r2SCAN run on InPd2Ti2Sb (Fdd2), neutral Pd self-interstitial, 24-atom supercell, referenced to the pure elements finished: ΔEf = 0.04 eV
HSE06 run on Sc6GeAs2Te3 (P-1), neutral Sc-site vacancy (next to 3 As and 3 Te), 36-atom supercell, referenced to the pure elements (remark: doubtful: it includes the strain energy of another functional's geometry) finished: ΔEf = 2.02 eV
r2SCAN run on Bi3Pd4 (I4/mmm), neutral Pd-site vacancy (14-fold site), supercell size: 35 atoms, chemical potential limit: Pd-rich finished: ΔEf = 0.32 eV
PET-MAD-S 1.6 (machine-learned potential) run on Bi4AgRhLa2 (P-4m2), neutral La on the Ag site, 32-atom supercell, referenced to the pure elements (remark: doubtful: the cell's symmetry or starting geometry may have kept it from a lower structure) finished: ΔEf = -0.64 eV
OFR2 run on AlSc4YN6 (P3m1), neutral Y on the Al site, 48-atom supercell, referenced to the pure elements (remark: doubtful: it includes the strain energy of another functional's geometry) finished: ΔEf = -0.56 eV
PBEsol run on Rh14CuAl (P4/mmm), neutral Al-on-Rh antisite (site 3 of 5), 32-atom cell, from the pure elements finished: ΔEf = -1.62 eV
HSE06 run on NbW2Mo5 (I4/mmm), neutral Mo-on-W antisite, 32-atom cell, from the pure elements (remark: doubtful: it includes the strain energy of another functional's geometry) finished: ΔEf = 0.06 eV
r2SCAN run on YIn7 (Fm-3m), neutral In vacancy (next to 10 In and 2 Y), 32-atom cell, Y-rich finished: ΔEf = 0.26 eV
HSE06 run on PtCaN (P4_2/mmc), neutral Ca-site vacancy, 24-atom supercell, referenced to the pure elements (remark: doubtful: it includes the strain energy of another functional's geometry) finished: ΔEf = 3.83 eV
r2SCAN run on AuSn2Sb (R-3m), neutral H interstitial, 28-atom cell, from the pure elements finished: ΔEf = 0.82 eV
PBEsol run on CuAu2Y3Mg3 (P31m), neutral Cu on the Mg site, 27-atom supercell, referenced to the pure elements finished: ΔEf = 0.39 eV
LDA run on Ca3LaNi8 (R3m), neutral Ni vacancy (site 1 of 4), 36-atom cell, from the pure elements (remark: doubtful: it includes the strain energy of another functional's geometry) finished: ΔEf = 1.54 eV
r2SCAN+rVV10 run on GaCo4Fe3 (P4/mmm), neutral Fe-site vacancy (site 3 of 3), 32-atom supercell, referenced to the pure elements finished: ΔEf = 3.62 eV
LDA run on GaInSSe (Pmn2_1), neutral S-site vacancy, 32-atom supercell, referenced to the pure elements (remark: doubtful: it includes the strain energy of another functional's geometry) finished: ΔEf = 2.63 eV
PBEsol run on VTiCN (R3m), neutral N vacancy (next to 3 Ti and 3 V), 32-atom cell, from the pure elements finished: ΔEf = 1.71 eV
r2SCAN+D3(BJ) run on Sn2Hf3Se5Te5 (P1), neutral Hf-site vacancy (site 3 of 3), 30-atom supercell, referenced to the pure elements (remark: doubtful: the cell, or its vacuum, may be too small for this result) finished: ΔEf = 4.87 eV
HSE06 run on TaIrCo4 (F-43m), neutral Co vacancy, 24-atom cell, from the pure elements (remark: doubtful: it includes the strain energy of another functional's geometry) finished: ΔEf = 0.18 eV
r2SCAN run on SnSi7C2Ge6 (Imm2), neutral Si vacancy (next to 2 C and 2 Ge), 32-atom cell, from the pure elements finished: ΔEf = 0.24 eV
PBEsol run on Zn6S3Se2Te (Cm), neutral Te on the Se site (site 1 of 2), 36-atom supercell, referenced to the pure elements finished: ΔEf = 0.79 eV
r2SCAN run on FrBrCl3 (P1), neutral Br on the Cl site (site 4 of 6), 30-atom supercell, referenced to the pure elements finished: ΔEf = -0.10 eV
HSE06 run on Ga4Al2PAs5 (Pm), neutral As vacancy (site 5 of 5), 24-atom cell, from the pure elements (remark: doubtful: it includes the strain energy of another functional's geometry) finished: ΔEf = 4.32 eV
PBEsol run on Pt4Ti3Si4 (C2/m), neutral Pt-site vacancy, 33-atom supercell, referenced to the pure elements finished: ΔEf = 2.03 eV
PBEsol run on Al4GaSe7 (Pmn2_1), neutral Al-site vacancy (site 1 of 2), 24-atom supercell, referenced to the pure elements finished: ΔEf = 2.89 eV
r2SCAN run on ZrHg3S2Cl6 (P2_1/c), neutral Zr-site vacancy, 48-atom supercell, referenced to the pure elements (remark: doubtful: it includes the strain energy of another functional's geometry) finished: ΔEf = 12.86 eV
LDA run on Al2Se3 (aluminum selenide) (P3m1), neutral interstitial H, supercell size: 45 atoms, chemical potential limit: Se-rich (remark: doubtful: it includes the strain energy of another functional's geometry) finished: ΔEf = 0.94 eV
PET-OMat-S (machine-learned potential) run on HgCd4S2Se3 (Cm), neutral Se self-interstitial, 30-atom supercell, referenced to the pure elements finished: ΔEf = 1.44 eV
rVV10 run on SnVS3Te (P3m1), neutral Sn-site vacancy, 24-atom supercell, referenced to the pure elements finished: ΔEf = 4.68 eV
r2SCAN+rVV10 run on Hf3AlC2 MAX phase (P63/mmc), neutral Hf vacancy (3-fold site), 36-atom cell, from the pure elements (remark: doubtful: it includes the strain energy of another functional's geometry) finished: ΔEf = 5.78 eV
PBEsol run on Rh3Ir3Ti2 (P-6m2), neutral Rh-site vacancy, 24-atom supercell, referenced to the pure elements finished: ΔEf = 2.55 eV
PET-OMAD-S (machine-learned potential) run on AuPd5As (P4/mmm), neutral Pd-site vacancy (11-fold site), 28-atom supercell, referenced to the pure elements finished: ΔEf = 1.25 eV
PBEsol run on Au12Pd3V (P4/mmm), neutral vanadium self-interstitial, 32-atom supercell, referenced to the pure elements (remark: doubtful: the pseudopotential, basis or grid may have caused an error) finished: ΔEf = 2.72 eV
r2SCAN run on Li2MoOF5 (Cm), neutral F vacancy (site 2 of 3), 27-atom cell, from the pure elements finished: ΔEf = 5.13 eV